Relaxed structures from a DFT study of these cases:
- an O vacancy with added F near the interface of Si4O5N2 on Si(001)
- an O vacancy near the interface of Si4O5N2 on Si(001)

They can include metastable forms and reference structures, such as a clean host or a free molecule. Learned potentials proposed many of the starting structures, and made any amorphous part.

A periodic cell (FH6N22O53Si154, charge -1), relaxed in r2SCAN:
236
Lattice="11.5491 0 0 0 11.5491 0 -0.5436 -0.5228 28.8671" pbc="T T T"
O 10.906 7.32 0.155
O 0.412 11.334 0.297
O 3.324 11.268 0.34
Si 4.411 7.542 0.49
Si 10.318 11.422 0.508
Si 2.215 3.564 0.649
Si 9.316 3.851 0.575
Si 4.976 11.232 0.633
Si 5.231 3.417 0.819
Si 9.47 7.459 1.014
Si 2.175 7.603 1.033
Si 1.862 11.341 1.128
O 5.554 7.89 1.597
Si 9.574 1.787 1.816
Si 1.785 5.521 2.023
Si 9.563 9.579 1.976
Si 5.499 1.515 2.069
Si 1.858 1.825 2.222
Si 9.399 5.523 2.236
Si 5.56 9.473 2.174
Si 1.806 9.428 2.407
Si 5.569 4.811 2.632
Si 7.579 1.724 3.253
Si 11.372 1.85 3.409
Si 11.416 5.531 3.447
Si 7.597 9.578 3.364
Si 3.607 5.559 3.547
Si 7.509 5.591 3.546
Si 11.335 9.442 3.544
Si 3.733 1.741 3.603
Si 3.74 9.495 3.684
Si 7.523 3.616 4.769
Si 11.367 7.473 4.831
Si 7.544 7.602 4.761
Si 7.571 11.445 4.774
Si 11.369 11.44 4.791
Si 3.694 3.679 4.915
Si 11.389 3.673 4.888
Si 3.693 7.498 4.896
Si 3.681 11.413 4.977
Si 9.438 3.625 6.207
Si 5.648 3.667 6.204
Si 1.742 7.508 6.21
Si 5.649 7.534 6.198
Si 9.44 7.504 6.186
Si 1.708 11.401 6.22
Si 5.665 11.41 6.204
Si 9.466 11.407 6.177
Si 1.749 3.641 6.269
Si 1.723 9.458 7.537
Si 5.626 9.47 7.55
Si 9.466 9.461 7.526
Si 1.729 1.731 7.617
Si 9.48 1.733 7.597
Si 5.631 1.757 7.58
Si 1.746 5.594 7.591
Si 5.655 5.601 7.565
Si 9.439 5.579 7.557
Si 3.69 1.728 8.917
Si 7.541 1.733 8.941
Si 3.703 5.615 8.922
Si 11.365 5.604 8.94
Si 3.661 9.479 8.875
Si 7.548 9.473 8.911
Si 11.377 9.474 8.918
Si -0.167 1.712 8.979
Si 7.545 5.609 8.953
Si 3.668 -0.185 10.291
Si 7.529 -0.179 10.326
Si -0.162 3.656 10.291
Si 3.692 3.655 10.259
Si 7.528 3.658 10.275
Si -0.164 7.566 10.279
Si 3.667 7.58 10.259
Si 7.541 7.564 10.281
Si -0.16 11.352 10.351
Si 1.779 3.635 11.639
Si 9.446 3.62 11.615
Si 5.604 3.666 11.63
Si 5.592 7.644 11.613
Si 9.471 7.595 11.634
Si 1.78 -0.195 11.708
Si 5.572 -0.178 11.67
Si 9.458 -0.176 11.696
Si 1.755 7.546 11.663
Si 9.487 5.596 12.838
Si 5.543 5.678 12.85
Si 5.567 1.743 13.022
Si 1.762 5.569 12.963
Si 1.755 1.738 13.069
Si 9.446 1.745 13.061
Si 1.815 9.442 13.094
Si 5.62 9.507 13.119
Si 9.449 9.478 13.086
Si 7.523 5.76 14.044
Si -0.21 5.426 14.251
Si 3.699 5.66 14.314
Si -0.18 1.698 14.446
Si 7.484 1.715 14.388
Si 3.681 1.8 14.446
Si -0.148 9.408 14.405
Si 3.72 9.444 14.54
Si 7.558 9.613 14.526
Si 7.33 3.848 15.294
Si -0.124 7.352 15.533
Si 7.53 7.535 15.595
Si -0.182 -0.247 15.816
Si 3.74 -0.112 15.827
Si -0.263 3.603 15.841
Si 3.614 3.796 15.756
Si 3.736 7.461 15.882
Si 7.621 -0.023 16.066
Si 9.068 3.852 16.756
Si 5.623 4.437 16.806
Si 9.487 7.076 16.779
Si 1.685 6.871 16.934
Si 1.749 0.169 17.031
H 1.734 1.668 17.046
Si 5.781 6.786 16.953
Si 1.701 4.366 17.069
Si 5.582 -0.048 17.322
N 9.284 5.422 17.423
Si 9.681 -0.043 17.478
O 8.304 2.757 17.795
O 1.369 7.838 18.238
O 5.361 10.107 18.229
N 5.651 1.338 18.445
O 6.039 3.95 18.359
N 9.769 7.63 18.422
O 10.241 1.123 18.53
O 6.277 6.97 18.515
O 9.476 10.235 18.473
Si 6.9 2.596 18.617
O 1.975 3.71 18.56
Si 9.694 6.003 18.955
Si 1.839 -0.055 19.366
Si 9.383 8.934 19.427
O 11.125 5.436 19.469
N 3.555 -0.106 19.631
O 3.407 8.666 19.581
Si 4.422 9.937 19.567
Si 1.797 8.372 19.695
Si 4.537 1.318 19.803
Si 7.13 7.061 19.892
Si 10.859 1.328 20.035
N 1.038 1.487 19.962
Si 1.917 3.038 20.037
N 7.793 8.665 20.018
O 7.401 2.323 20.123
N 8.477 5.924 20.133
N 1.175 9.989 20.058
N 3.48 2.526 20.576
O 1.346 7.101 20.689
O 7.551 -0.299 20.807
Si 0.436 5.699 20.826
O 10.364 9.026 20.773
O 5.406 9.703 20.829
O 10.58 -0.005 20.898
O 10.141 2.507 20.899
H 6.138 6.836 20.943
O 1.32 4.294 20.984
Si 7.013 9.746 21.074
Si 7.045 1.186 21.245
Si -0.116 10.205 21.18
N 5.365 1.162 21.358
Si 9.004 5.651 21.74
N 10.739 5.87 22.036
H 2.901 0.53 22.098
Si 3.875 1.623 22.083
O 8.611 4.161 22.233
Si 9.248 2.68 22.269
O 7.999 1.65 22.465
O 8.094 6.705 22.569
O 7.323 9.284 22.608
O 0.531 10.426 22.661
Si 7.227 7.832 23.328
O 5.639 7.444 23.361
O 3.937 2.08 23.646
O 10.171 2.468 23.567
H 1.279 4.804 23.737
Si 10.948 6.19 23.722
O 10.761 7.779 24.04
Si 0.995 10.931 24.159
N 0.861 5.522 24.315
O 3.215 8.102 24.303
O 2.501 -0.024 24.366
H 7.059 4.414 24.355
O 9.642 5.56 24.472
O 0.045 0.59 24.644
Si 4.699 7.544 24.678
Si 3.574 1.076 24.921
N 7.825 7.779 24.931
Si 10.477 1.705 24.958
N 0.851 9.504 25.084
N 7.1 4.995 25.18
Si 8.379 6.118 25.33
Si 10.88 8.783 25.317
O 4.917 0.312 25.409
O 4.597 6.069 25.38
O 9.774 9.951 25.414
Si 2.184 8.546 25.501
O 9.201 0.956 25.617
N 5.362 8.667 25.797
O 10.982 2.832 25.985
Si 1.359 5.601 25.972
Si 7.041 8.867 26.042
N 7.267 10.588 26.028
O 3.027 1.987 26.137
Si 5.724 5.186 26.181
O 1.826 7.134 26.224
Si 8.896 11.044 26.25
O 2.481 4.504 26.369
O 2.943 9.524 26.526
Si 5.931 -0.033 26.653
O 10.867 7.934 26.688
N 5.104 3.699 26.767
Si 3.407 3.328 27.014
N 0.012 5.296 27.007
N 8.858 6.186 26.953
Si 4.404 9.203 27.109
O 6.487 1.341 27.301
Si -0.373 3.653 27.36
O 6.277 6.064 27.45
Si 10.452 6.54 27.422
O 7.429 8.409 27.558
O 9.241 11.014 27.836
Si 6.1 2.808 27.919
N 5.087 10.587 27.858
Si 7.618 6.826 27.968
O 4.198 8.012 28.145
O 0.768 2.857 28.166
O 7.489 3.464 28.425
O 9.945 3.64 28.372
H 1.132 7.329 28.538
N 3.213 3.026 28.729
F 4.096 5.566 28.761

A periodic cell (FH6N22O53Si154, net moment 1 μB), relaxed in r2SCAN:
236
Lattice="11.5491 0 0 0 11.5491 0 -0.5436 -0.5228 28.8671" pbc="T T T"
O 10.897 7.3 0.164
O 0.407 11.332 0.307
O 3.321 11.284 0.345
Si 4.372 7.582 0.445
Si 10.311 11.415 0.506
Si 2.222 3.57 0.646
Si 9.322 3.851 0.57
Si 4.973 11.258 0.618
Si 5.243 3.43 0.823
Si 9.461 7.451 1.016
Si 2.155 7.612 1.036
Si 1.858 11.345 1.129
O 5.54 7.908 1.544
Si 9.574 1.785 1.812
Si 1.802 5.518 2.029
Si 9.563 9.568 1.975
Si 5.506 1.527 2.085
Si 1.855 1.83 2.219
Si 9.396 5.51 2.241
Si 5.561 9.483 2.156
Si 5.587 5.177 2.327
Si 1.802 9.432 2.412
Si 7.594 1.687 3.261
Si 11.371 1.842 3.408
Si 11.42 5.533 3.444
Si 7.596 9.546 3.359
Si 3.648 5.534 3.534
Si 11.331 9.442 3.544
Si 3.725 1.71 3.606
Si 7.5 5.522 3.568
Si 3.744 9.475 3.676
Si 7.557 3.556 4.813
Si 11.369 7.473 4.828
Si 7.532 7.565 4.761
Si 7.568 11.41 4.778
Si 11.37 11.434 4.792
Si 3.705 3.65 4.927
Si 11.397 3.671 4.875
Si 3.709 7.477 4.894
Si 3.686 11.386 4.981
Si 5.657 3.638 6.227
Si 9.462 3.632 6.219
Si 1.747 7.502 6.203
Si 5.651 7.52 6.207
Si 9.438 7.497 6.176
Si 1.71 11.392 6.217
Si 5.666 11.39 6.21
Si 9.468 11.398 6.176
Si 1.76 3.64 6.255
Si 1.727 9.451 7.535
Si 9.462 9.452 7.524
Si 1.746 1.725 7.608
Si 5.635 1.727 7.594
Si 9.474 1.724 7.597
Si 1.758 5.592 7.589
Si 5.661 5.59 7.569
Si 9.44 5.584 7.565
Si 5.629 9.455 7.559
Si 3.693 1.718 8.928
Si 3.709 5.603 8.928
Si 11.373 5.597 8.943
Si 3.661 9.47 8.879
Si 7.55 9.464 8.918
Si 11.378 9.462 8.912
Si -0.158 1.717 8.968
Si 7.544 1.725 8.951
Si 7.547 5.599 8.963
Si 3.695 3.645 10.267
Si 7.531 3.649 10.284
Si -0.159 3.65 10.294
Si -0.159 7.56 10.279
Si 3.671 7.571 10.261
Si 7.543 7.557 10.288
Si -0.155 11.348 10.337
Si 3.671 11.352 10.296
Si 7.533 11.361 10.332
Si 1.782 3.629 11.643
Si 9.45 3.615 11.619
Si 5.606 3.66 11.637
Si 5.593 7.639 11.618
Si 9.475 7.586 11.635
Si 1.78 -0.199 11.706
Si 5.575 -0.184 11.675
Si 9.466 -0.18 11.694
Si 1.759 7.538 11.664
Si 9.491 5.589 12.842
Si 5.544 5.673 12.854
Si 5.57 1.737 13.027
Si 1.763 5.563 12.967
Si 1.756 1.733 13.072
Si 9.451 1.738 13.065
Si 1.815 9.437 13.095
Si 5.623 9.502 13.123
Si 9.456 9.472 13.086
Si 7.525 5.756 14.044
Si -0.208 5.421 14.255
Si 3.7 5.655 14.316
Si 7.487 1.709 14.391
Si 3.682 1.795 14.449
Si -0.145 9.403 14.41
Si -0.178 1.693 14.45
Si 3.722 9.442 14.542
Si 7.563 9.608 14.526
Si 7.333 3.844 15.294
Si -0.123 7.346 15.535
Si 7.533 7.53 15.594
Si -0.179 -0.252 15.819
Si 3.74 -0.116 15.83
Si -0.263 3.599 15.844
Si 3.614 3.793 15.758
Si 3.736 7.457 15.882
Si 7.624 -0.028 16.069
Si 9.068 3.849 16.76
Si 5.625 4.434 16.806
Si 9.488 7.072 16.783
Si 1.685 6.868 16.939
Si 1.75 0.167 17.035
H 1.735 1.666 17.039
Si 5.782 6.786 16.954
Si 1.702 4.363 17.072
Si 5.582 -0.052 17.327
N 9.283 5.418 17.425
Si 9.683 -0.045 17.482
O 8.301 2.75 17.79
O 1.369 7.836 18.238
O 5.359 10.102 18.228
N 5.651 1.336 18.444
O 6.04 3.947 18.356
N 9.767 7.628 18.422
O 10.243 1.123 18.527
O 6.278 6.968 18.513
O 9.474 10.232 18.47
Si 6.9 2.593 18.618
O 1.973 3.707 18.56
Si 9.691 6.001 18.959
Si 1.839 -0.055 19.371
Si 9.381 8.932 19.429
O 11.122 5.435 19.471
N 3.555 -0.107 19.63
O 3.405 8.664 19.58
Si 4.42 9.935 19.569
Si 1.796 8.371 19.697
Si 4.536 1.317 19.805
Si 7.128 7.062 19.894
Si 10.857 1.328 20.036
N 1.037 1.486 19.962
Si 1.915 3.037 20.04
N 7.791 8.665 20.018
O 7.402 2.322 20.124
N 8.474 5.925 20.136
N 1.173 9.989 20.057
N 3.479 2.527 20.575
O 1.343 7.1 20.69
O 7.549 -0.299 20.807
Si 0.433 5.698 20.829
O 10.363 9.024 20.773
O 5.405 9.702 20.83
O 10.576 -0.007 20.894
O 10.14 2.507 20.899
H 6.134 6.837 20.944
O 1.318 4.294 20.985
Si 7.011 9.747 21.075
Si 7.044 1.186 21.247
Si -0.118 10.204 21.178
N 5.364 1.164 21.36
Si 9.001 5.651 21.743
N 10.737 5.871 22.041
H 2.902 0.533 22.1
Si 3.874 1.628 22.082
O 8.609 4.161 22.234
Si 9.246 2.68 22.269
O 7.998 1.65 22.467
O 8.093 6.703 22.578
O 7.322 9.284 22.61
O 0.53 10.428 22.658
Si 7.225 7.834 23.329
O 5.637 7.445 23.365
O 3.928 2.091 23.645
O 10.168 2.473 23.57
H 1.314 4.852 23.73
Si 10.943 6.191 23.725
O 10.744 7.779 24.047
Si 0.99 10.933 24.155
N 0.86 5.535 24.323
O 3.21 8.103 24.302
O 2.495 -0.017 24.368
H 7.051 4.414 24.369
O 9.642 5.558 24.484
O 0.039 0.589 24.645
Si 4.695 7.552 24.677
Si 3.569 1.084 24.916
N 7.819 7.783 24.936
Si 10.477 1.709 24.956
N 0.841 9.504 25.079
N 7.096 5 25.191
Si 8.376 6.123 25.331
Si 10.873 8.783 25.321
O 4.921 0.33 25.4
O 4.593 6.082 25.392
O 9.769 9.952 25.424
Si 2.178 8.554 25.496
O 9.202 0.965 25.626
N 5.358 8.685 25.794
O 10.988 2.833 25.986
Si 1.362 5.614 25.977
Si 7.038 8.875 26.043
N 7.267 10.598 26.031
O 3.029 1.99 26.144
Si 5.719 5.199 26.187
O 1.834 7.146 26.24
Si 8.896 11.051 26.25
O 2.477 4.508 26.375
O 2.934 9.563 26.497
Si 5.937 -0.01 26.639
O 10.863 7.938 26.698
N 5.103 3.708 26.776
Si 3.407 3.333 27.012
N 0.013 5.301 27.012
N 8.851 6.191 26.959
Si 4.391 9.25 27.083
O 6.5 1.357 27.297
Si -0.367 3.656 27.355
Si 10.447 6.541 27.424
O 6.265 6.07 27.467
O 7.419 8.417 27.563
N 5.078 10.626 27.848
O 9.235 11.017 27.841
Si 6.108 2.819 27.913
Si 7.611 6.835 27.968
O 4.162 8.086 28.143
O 0.777 2.863 28.167
O 7.49 3.479 28.434
O 9.955 3.632 28.377
H 1.094 7.327 28.547
F 4.004 5.625 28.646
N 3.224 3.03 28.738

A periodic cell (FH6N22O53Si154, charge +1), relaxed in r2SCAN:
236
Lattice="11.5491 0 0 0 11.5491 0 -0.5436 -0.5228 28.8671" pbc="T T T"
O 10.894 7.285 0.155
O 0.406 11.331 0.299
O 3.326 11.283 0.35
Si 4.366 7.585 0.471
Si 10.31 11.41 0.489
Si 2.21 3.562 0.632
Si 9.322 3.837 0.559
Si 4.975 11.246 0.608
Si 5.232 3.422 0.802
Si 9.456 7.452 0.997
Si 2.132 7.632 1
Si 1.855 11.346 1.121
O 5.491 7.862 1.632
Si 9.578 1.779 1.8
Si 1.776 5.53 1.991
Si 9.562 9.567 1.96
Si 5.517 1.523 2.099
Si 1.848 1.832 2.21
Si 9.396 5.507 2.218
Si 5.551 9.469 2.193
Si 5.557 5.126 2.398
Si 1.795 9.436 2.405
Si 7.607 1.682 3.256
Si 11.367 1.846 3.402
Si 11.411 5.55 3.436
Si 7.604 9.552 3.355
Si 3.594 5.582 3.532
Si 11.323 9.45 3.535
Si 3.718 1.706 3.597
Si 7.515 5.565 3.563
Si 3.724 9.488 3.686
Si 7.537 3.553 4.796
Si 11.363 7.488 4.823
Si 7.526 7.594 4.777
Si 7.565 11.412 4.78
Si 11.365 11.441 4.786
Si 3.721 3.646 4.91
Si 11.394 3.684 4.856
Si 3.7 7.504 4.917
Si 3.676 11.397 4.99
Si 5.655 3.649 6.231
Si 1.757 3.671 6.237
Si 9.457 3.666 6.2
Si 1.731 7.52 6.21
Si 5.647 7.531 6.218
Si 9.439 7.513 6.179
Si 1.699 11.406 6.216
Si 5.662 11.398 6.208
Si 9.466 11.409 6.173
Si 1.721 9.47 7.538
Si 9.458 9.469 7.526
Si 1.752 1.748 7.591
Si 5.63 1.734 7.594
Si 9.459 1.746 7.576
Si 1.755 5.609 7.589
Si 5.658 5.601 7.574
Si 9.434 5.603 7.566
Si 5.623 9.47 7.564
Si -0.164 1.747 8.945
Si 3.688 1.732 8.925
Si 7.541 1.74 8.948
Si 3.705 5.614 8.929
Si 11.369 5.609 8.942
Si 3.655 9.482 8.88
Si 7.546 9.476 8.918
Si 11.373 9.477 8.912
Si 7.544 5.61 8.966
Si -0.159 -0.176 10.322
Si 3.666 -0.183 10.293
Si 7.53 -0.174 10.329
Si -0.164 3.665 10.291
Si 3.691 3.656 10.267
Si 7.527 3.661 10.284
Si -0.162 7.574 10.277
Si 3.668 7.582 10.261
Si 7.538 7.57 10.288
Si 1.777 3.64 11.64
Si 9.447 3.625 11.618
Si 5.603 3.671 11.636
Si 5.589 7.65 11.616
Si 9.472 7.596 11.632
Si 1.774 -0.182 11.699
Si 5.571 -0.171 11.671
Si 9.465 -0.164 11.687
Si 1.756 7.548 11.662
Si 9.488 5.6 12.84
Si 5.54 5.684 12.851
Si 5.567 1.748 13.025
Si 1.759 5.573 12.964
Si 1.752 1.744 13.07
Si 9.449 1.749 13.063
Si 1.81 9.45 13.088
Si 5.62 9.514 13.118
Si 9.456 9.485 13.079
Si 7.522 5.766 14.041
Si -0.211 5.428 14.252
Si 3.696 5.665 14.312
Si -0.18 1.701 14.448
Si 7.485 1.717 14.387
Si 3.679 1.805 14.446
Si -0.147 9.412 14.404
Si 3.718 9.453 14.535
Si 7.561 9.62 14.519
Si 7.33 3.853 15.289
Si -0.125 7.355 15.529
Si 7.531 7.541 15.588
Si -0.181 -0.245 15.814
Si 3.738 -0.107 15.826
Si -0.264 3.607 15.841
Si 3.612 3.802 15.753
Si 3.733 7.467 15.876
Si 7.622 -0.019 16.064
Si 9.066 3.855 16.755
Si 5.623 4.442 16.802
Si 9.486 7.08 16.777
Si 5.779 6.795 16.948
Si 1.683 6.876 16.934
Si 1.748 0.173 17.031
H 1.732 1.672 17.034
Si 1.701 4.37 17.069
Si 5.581 -0.045 17.323
N 9.282 5.425 17.415
Si 9.682 -0.04 17.477
O 8.3 2.756 17.784
O 1.365 7.843 18.232
O 5.359 10.107 18.22
O 6.04 3.953 18.349
N 5.65 1.341 18.439
N 9.766 7.633 18.415
O 10.243 1.125 18.522
O 6.277 6.975 18.506
O 9.471 10.236 18.463
Si 6.899 2.599 18.614
O 1.975 3.711 18.554
Si 9.692 6.006 18.95
Si 1.84 -0.052 19.367
Si 9.38 8.937 19.422
O 11.123 5.439 19.461
N 3.555 -0.103 19.624
O 3.405 8.667 19.57
Si 4.42 9.938 19.561
Si 1.796 8.375 19.691
Si 4.536 1.32 19.8
Si 7.127 7.064 19.886
Si 10.859 1.33 20.031
N 1.038 1.489 19.956
Si 1.916 3.04 20.034
N 7.791 8.666 20.013
O 7.4 2.326 20.119
N 8.475 5.927 20.127
N 1.175 9.992 20.054
N 3.479 2.529 20.572
O 1.344 7.103 20.683
O 7.55 -0.297 20.803
Si 0.436 5.701 20.817
O 10.362 9.027 20.766
O 5.404 9.704 20.823
O 10.582 -0.002 20.896
O 10.139 2.51 20.889
H 6.136 6.838 20.938
O 1.32 4.298 20.978
Si 7.01 9.749 21.067
Si 7.043 1.188 21.242
Si -0.118 10.204 21.173
N 5.362 1.164 21.356
Si 9.003 5.647 21.73
N 10.739 5.869 22.031
H 2.897 0.534 22.098
Si 3.873 1.627 22.076
O 8.611 4.161 22.231
Si 9.246 2.679 22.257
O 7.998 1.65 22.462
O 8.096 6.694 22.576
O 7.318 9.281 22.604
O 0.526 10.413 22.66
Si 7.225 7.829 23.313
O 5.636 7.437 23.358
O 3.929 2.083 23.645
O 10.173 2.466 23.556
H 1.339 4.866 23.707
Si 10.946 6.182 23.713
O 10.753 7.77 24.046
Si 0.99 10.921 24.151
H 7.044 4.421 24.343
N 0.86 5.518 24.316
O 3.207 8.101 24.308
O 2.499 -0.036 24.372
O 9.65 5.549 24.482
O 0.043 0.579 24.644
Si 4.694 7.546 24.666
Si 3.567 1.073 24.907
Si 10.477 1.699 24.938
N 7.819 7.774 24.925
N 0.846 9.499 25.091
N 7.096 4.987 25.179
Si 8.377 6.114 25.313
Si 10.876 8.775 25.316
O 4.915 0.321 25.409
O 4.591 6.075 25.387
O 9.768 9.941 25.418
Si 2.175 8.541 25.505
O 9.199 0.958 25.611
N 5.361 8.675 25.786
O 10.981 2.821 25.976
Si 1.356 5.601 25.966
Si 7.043 8.867 26.027
N 7.266 10.59 26.026
O 3.025 1.98 26.139
Si 5.721 5.191 26.17
O 1.829 7.129 26.242
Si 8.897 11.045 26.235
O 2.481 4.511 26.39
O 2.932 9.51 26.547
Si 5.934 -0.027 26.635
O 10.858 7.931 26.698
N 5.099 3.702 26.774
N 8.846 6.177 26.947
Si 3.403 3.321 26.997
N 0.009 5.29 27.005
Si 4.408 9.214 27.088
O 6.485 1.34 27.314
Si -0.374 3.645 27.338
Si 10.441 6.529 27.41
O 6.26 6.05 27.463
O 7.416 8.406 27.552
O 9.233 11.019 27.83
Si 6.11 2.813 27.895
Si 7.607 6.824 27.948
N 5.084 10.601 27.851
O 0.771 2.853 28.156
O 4.247 8.034 28.158
O 7.481 3.471 28.437
O 9.952 3.62 28.37
H 1.074 7.369 28.516
N 3.218 3.023 28.734
F 4.099 5.571 28.846

A periodic cell (FH6N22O53Si154, charge +1), relaxed in r2SCAN:
236
Lattice="11.5491 0 0 0 11.5491 0 -0.5436 -0.5228 28.8671" pbc="T T T"
O 11.132 7.347 0.226
O 0.381 11.39 0.249
O 3.291 11.302 0.34
Si 10.294 11.459 0.495
Si 2.184 3.543 0.62
Si 9.332 3.83 0.574
Si 4.938 11.302 0.623
Si 5.12 7.355 0.664
Si 5.216 3.457 0.807
Si 1.301 7.518 0.921
Si 9.529 7.491 1.087
Si 1.814 11.348 1.097
F 3.654 7.668 1.306
O 6.168 8.27 1.488
Si 9.57 1.802 1.835
Si 5.506 5.421 1.979
Si 1.671 5.466 2.012
Si 9.554 9.64 1.999
Si 5.476 1.58 2.078
Si 1.841 1.819 2.216
Si 9.372 5.511 2.234
Si 5.635 9.69 2.218
Si 1.656 9.399 2.323
Si 7.568 1.751 3.254
Si 11.363 1.865 3.421
Si 3.612 5.567 3.419
Si 7.387 5.65 3.432
Si 11.356 5.519 3.493
Si 7.624 9.7 3.452
Si 3.701 1.703 3.603
Si 3.677 9.416 3.558
Si 11.289 9.507 3.594
Si 7.485 3.672 4.73
Si 7.492 7.64 4.732
Si 11.35 -0.062 4.833
Si 7.585 -0.013 4.846
Si 3.667 7.471 4.847
Si 11.329 7.502 4.83
Si 3.679 3.686 4.858
Si 11.354 3.674 4.908
Si 3.648 11.337 4.914
Si 9.466 -0.072 6.23
Si 1.752 3.682 6.23
Si 5.613 3.684 6.188
Si 9.385 3.699 6.188
Si 1.72 7.521 6.186
Si 9.393 7.538 6.166
Si 5.609 7.553 6.174
Si 1.711 11.411 6.213
Si 5.621 11.404 6.182
Si 5.63 5.625 7.546
Si 1.708 9.47 7.526
Si 5.6 9.479 7.543
Si 9.433 9.492 7.523
Si 1.746 1.763 7.586
Si 5.592 1.76 7.555
Si 9.434 1.808 7.609
Si 1.737 5.621 7.581
Si 9.406 5.63 7.559
Si 3.676 1.754 8.923
Si 7.496 1.754 8.938
Si 11.379 1.776 8.946
Si 3.688 5.633 8.92
Si 11.349 5.627 8.933
Si 3.64 9.495 8.873
Si 7.519 9.488 8.91
Si 11.357 9.488 8.902
Si 7.512 5.627 8.953
Si -0.175 -0.159 10.311
Si 3.654 -0.168 10.286
Si 7.504 -0.161 10.322
Si -0.17 3.688 10.294
Si 3.679 3.678 10.266
Si 7.5 3.676 10.277
Si -0.176 7.588 10.273
Si 3.655 7.596 10.258
Si 7.519 7.581 10.283
Si 9.43 3.635 11.608
Si 1.769 3.659 11.646
Si 5.587 3.686 11.641
Si 9.456 7.604 11.627
Si 5.575 7.66 11.617
Si 1.759 -0.169 11.692
Si 5.554 -0.162 11.672
Si 9.447 -0.154 11.676
Si 1.743 7.56 11.66
Si 9.476 5.608 12.838
Si 5.531 5.697 12.859
Si 5.556 1.758 13.027
Si 1.753 5.589 12.971
Si 1.744 1.754 13.069
Si 9.438 1.758 13.057
Si 1.801 9.463 13.085
Si 5.609 9.522 13.121
Si 9.443 9.494 13.073
Si 7.514 5.772 14.048
Si -0.22 5.436 14.253
Si 3.69 5.674 14.322
Si -0.189 1.706 14.447
Si 7.477 1.723 14.389
Si -0.157 9.418 14.401
Si 3.67 1.81 14.451
Si 3.709 9.458 14.539
Si 7.553 9.623 14.52
Si 7.327 3.858 15.295
Si -0.13 7.363 15.534
Si 7.527 7.546 15.599
Si -0.185 -0.242 15.817
Si 3.735 -0.104 15.832
Si -0.265 3.612 15.843
Si 3.611 3.808 15.76
Si 3.731 7.474 15.887
Si 7.62 -0.017 16.065
Si 9.067 3.857 16.758
Si 5.624 4.442 16.814
Si 9.484 7.084 16.786
Si 1.68 6.882 16.941
Si 1.746 0.168 17.039
Si 5.779 6.796 16.962
H 1.725 1.668 17.053
Si 1.702 4.372 17.078
Si 5.582 -0.047 17.328
N 9.285 5.427 17.422
Si 9.681 -0.047 17.485
O 8.307 2.756 17.791
O 1.364 7.848 18.242
O 5.37 10.107 18.234
N 5.654 1.339 18.446
O 6.046 3.949 18.361
N 9.769 7.632 18.429
O 10.251 1.112 18.535
O 6.281 6.971 18.523
O 9.465 10.234 18.479
Si 6.907 2.594 18.62
O 1.984 3.71 18.564
Si 9.701 6.003 18.956
Si 1.849 -0.058 19.376
Si 9.384 8.934 19.438
O 11.133 5.437 19.468
N 3.564 -0.109 19.638
O 3.415 8.663 19.579
Si 4.431 9.933 19.574
Si 1.807 8.373 19.7
Si 4.545 1.315 19.809
Si 7.135 7.053 19.899
Si 10.873 1.322 20.037
N 1.051 1.484 19.964
Si 1.929 3.035 20.042
N 7.8 8.653 20.04
O 7.413 2.306 20.123
N 8.485 5.914 20.137
N 1.187 9.989 20.079
N 3.491 2.523 20.59
O 1.359 7.098 20.692
O 7.563 -0.318 20.84
Si 0.453 5.697 20.82
O 10.367 9.028 20.782
O 5.411 9.692 20.841
O 10.604 0 20.923
O 10.149 2.507 20.886
O 1.329 4.29 20.989
H 6.153 6.82 20.96
Si 7.016 9.73 21.096
Si -0.107 10.198 21.194
Si 7.055 1.174 21.251
N 5.374 1.151 21.363
Si 9.023 5.634 21.735
N 10.754 5.87 22.035
H 2.898 0.535 22.113
Si 3.89 1.613 22.091
Si 9.263 2.663 22.258
O 8.641 4.151 22.253
O 8.008 1.647 22.47
O 8.135 6.676 22.602
O 7.321 9.252 22.635
O 0.52 10.382 22.698
Si 7.263 7.799 23.346
O 5.684 7.379 23.414
O 10.205 2.426 23.545
O 3.98 2.035 23.673
H 1.252 4.696 23.695
Si 10.982 6.16 23.713
O 10.832 7.739 24.107
Si 1.017 10.9 24.176
N 0.883 5.439 24.276
O 2.524 -0.065 24.381
H 7.118 4.391 24.442
O 3.272 8.067 24.362
O 9.698 5.531 24.51
O 0.069 0.557 24.684
Si 4.749 7.489 24.724
Si 3.608 1.019 24.927
Si 10.476 1.663 24.935
N 7.879 7.742 24.959
N 0.918 9.489 25.142
N 7.181 4.959 25.278
O 4.913 0.207 25.436
Si 8.448 6.099 25.36
Si 10.944 8.77 25.357
O 4.672 6.03 25.472
O 9.814 9.914 25.467
O 9.185 0.914 25.572
Si 2.227 8.488 25.551
Si 1.388 5.525 25.914
N 5.412 8.588 25.862
O 10.921 2.802 25.986
N 7.278 10.529 26.043
Si 7.085 8.815 26.064
O 3.086 1.923 26.171
O 1.804 7.055 26.186
Si 8.898 11.02 26.243
O 2.52 4.449 26.314
Si 5.8 5.149 26.259
Si 5.908 -0.154 26.677
O 2.982 9.297 26.717
N 5.138 3.669 26.807
O 10.931 7.944 26.759
Si 3.434 3.294 26.991
N 0.062 5.242 27.002
N 8.95 6.172 27.006
Si 4.472 8.977 27.232
Si -0.376 3.604 27.348
O 6.409 1.23 27.363
Si 10.553 6.514 27.398
O 6.373 5.96 27.604
O 7.475 8.363 27.589
O 9.194 -0.498 27.842
Si 6.106 2.724 27.935
N 5.105 10.438 27.916
Si 7.723 6.808 28.013
O 0.762 2.777 28.132
O 4.345 7.637 28.148
O 7.525 3.349 28.4
O 9.987 3.68 28.42
H 1.376 7.188 28.472
N 3.199 3.115 28.721
